Simulation summary

formula	symmetry	case	theory	remark	result
4H-SiC	No. 186	Pd_Si defect, 4H polytype, charge 0, spin 1, on the hexagonal site of Si, about Cs symmetry, nucleus: C with 3 Si at 1.86 to 1.89 Å and 1 Pd at 2.03 Å, 2.03 Å from the atom with the most spin, mean of 2 alike	DD-PBE0 on HSE06 geometries	the ground state is unsure	A_iso(¹³C) 5.57 MHz; b(¹³C) (where A∥ = a + 2b) 5.21 MHz; net unpaired spin inside the atomic Voronoi polyhedron 0.129 electrons
baddeleyite-type HfO2	-	(v_Hf + W_Hf) complex, net magnetization 1 μB (q = -1), 0 μB (q = -2)	HISS	one charge is never the lowest (negative U); this method missed its lab check	(-/2-) double acceptor level above the valence band 2.12 eV; (-/2-) double acceptor level below the conduction band 4.45 eV
W replacing Zn, plus added H, near the interface of an amorphous HfO2 layer on amorphous InGaZn4O7	-	z = 2.7 Å into amorphous InGaZn4O7, with z = 0 at interface 1	r2SCAN	one site in one model; includes a wider rearrangement of the stack; an unsure charge correction; its depth differs with its charge; not checked against measurements	H binding energy at fixed charge state q = +4 (free-atom reference, positive = bound) 2.25 eV; dissociation energy for release of a free H atom, EF = E_VBM of a-InGaZn4O7 3.94 eV; binding energy of H relative to a free H atom (positive if bound), Fermi level at midgap of amorphous InGaZn4O7 3.28 eV; binding energy with respect to atomic H (positive = exothermic binding) at EF = EC of amorphous InGaZn4O7 2.62 eV
O at an interstitial site in a-InGaZnO4	-	at a site where it rests at charge 0 as a peroxide ion, with O bonded to Ga at 2.00 Å, Zn at 2.28 Å, and O bonded to Ga at 1.93 Å, Zn at 2.14 Å, In at 2.43 Å	r2SCAN	a learned potential made the glass; not checked against measurements, and a related check on crystals missed; a single hole may be bound too weakly; one site in one model	(0/-) acceptor level below the conduction band 0.90 eV; (-/2-) double acceptor level below the conduction band 0.88 eV; (0/-) acceptor level above the valence band 0.35 eV; (-/2-) double acceptor level above the valence band 0.37 eV
reactant-side complex along the gas-phase abstraction path from W(CH3)6 + NH2 to W(CH2)(CH3)5 + NH3	-	calculated as a doublet	ωB97M-V//ωB97X-D3(BJ)	not checked against measurements	ΔH_298 with respect to the isolated reactants -75.7 kJ mol⁻¹
ZrSi2	No. 63	vacancy-assisted Y migration, replacing Zr, paired with a vacancy on the Zr sublattice, axis lengths c < a < b	optB86b-vdW on r²SCAN geometries	the same calculation in r2SCAN missed its lab check	activation energy for diffusion with a frozen-in vacancy concentration 5.17 eV
a-In-Zn-O (cation ratio In:Zn = 5:1)	-	In atom (bonded to 5 O; 3.88 Å from the defect) at an O vacancy holding one H (charge +1; as H on metal; the missing O was bonded to 2 In and 1 Zn; nearest metals Zn at 1.9 Å, In at 2.2 Å, In at 2.6 Å, Zn at 2.7 Å and In at 3.3 Å)	HSE06 on r²SCAN geometries	such values missed their lab check, which had only other elements; a learned potential made the glass; includes a lasting rearrangement of the glass; the sign means little, as η is near 1	¹¹⁵In quadrupolar coupling constant C_Q -205 MHz
clean (0001) surface of ruthenium	-	band of the antisymmetric C-H stretch of CH3 bonded to Ga (4 modes per cell) at the reacting site after the step GaMe3 → GaMe2* + Me*, supercell cross-section 1.0 nm²	r²SCAN+rVV10	the product may have lower forms	average length of the stretching bonds 1.093 angstrom; Cartesian spring constant between the bonded atoms along the internuclear axis 30.4 eV/Å²
hexagonal La2O3	No. 164	vanadium substitutional on La, N↑ − N↓ equivalent to 3 μB at q = -1 and 4 μB at q = -2, higher-lying local minimum at q = -1	HSE06	it has rearranged away from the named sites; the host also self-traps holes; such energies were too low in their lab check	vertical emission energy for radiative capture of a hole by the defect in charge state -2 3.47 eV
InSb (F-43m) with Y on 3.12% of the In sites (4.5×10²⁰ cm⁻³)	-	periodic array of neutral dopants, at the undoped r2SCAN+rVV10 lattice, no spin-orbit coupling	r2SCAN	not checked against measurements	cell volume times rms matrix element of the dopant potential between conduction states separated by 0.83 Å⁻¹ and lying 0.74 eV from the band edge 120 eV Å³
the aqueous cleavage of the W-O bond of WO2(OH)-OWO2OH (a cluster model of WO3) by HF	-	6 further explicit waters, etchant at 1 mol/L, a path on which the metal first binds the new group	ωB97M-V/C-PCM//B3LYP-D4	this method missed its lab check; the change with temperature is unreliable; the metal has fewer neighbors than in many solids, so may react far more easily than its film; the metal may hold too few waters; ωB97M-V's barriers on metals are below measured ones; forms with a further bridge, which can be much lower, were left out	log10 k (Eyring, per bond, k in s⁻¹, 80 °C, 1 M etchant) 2.0
argutite (GeO2)	-	Cu_Ge defect, charge 0, spin 3/2, about Cs symmetry, nucleus: Cu with 6 O at 1.90 to 1.98 Å, part of the defect and with the most spin	PBEsol on HSE06 geometries	not checked against measurements; not a gapped ground state in this method	CQ(⁶³Cu) 0.37 MHz
trimethylgallium (TMG) on pristine RuO2(110)	-	molecularly adsorbed at 0.85 per nm²	r²SCAN+rVV10	the slab's magnetism is unchecked; the slab's magnetism is probably much exaggerated; at best metastable, as a reacted form is lower in r2SCAN+rVV10	net atoms-in-molecules (Bader) charge on the adsorbate 0.38 e; ΔΦ -0.52 eV; absolute net spin population of the adsorbate from Hirshfeld analysis 0.00 μB
diamond cubic Si	-	(S_Si + Ge_Si) complex, charge +1, spin 1/2, about C3v symmetry, nucleus: S with 3 Si at 2.34 Å, part of the defect, 2.87 Å from the atom with the most spin	PBEsol on HSE06 geometries	the isotropic part lacks core polarization	isotropic component of the sulfur-33 hyperfine interaction 189 MHz; anisotropic ³³S hyperfine parameter b (A∥ = a + 2b) 0.33 MHz
amorphous In-Ga oxide (In:Ga = 2:1)	-	In atom (bonded to 5 O at 2.04 to 2.29 Å), defect-free, quenched sample 5	r²SCAN with semicore states	such values missed their lab check, which had only other elements; a learned potential made the glass	¹¹⁵In quadrupolar coupling constant C_Q 271 MHz
exchange reaction MoO2Br2(g) + In(CH3)3(g) → MoO2(CH3)Br(g) + In(CH3)2Br(g)	-	-	ωB97X-D3(BJ)	-	new Mo–C bond length in the first product 2.09 angstrom; Mayer bond order (MBO) of the newly formed Mo–C bond in the first product 1.07; Hirshfeld partial charge on the Mo atom of the first product 0.86 e; In-Br distance (new bond, second product) 2.49 angstrom; MBO(In–Br) for the new bond in the second product 0.93; q_Hirshfeld(In) in product 2 0.59 e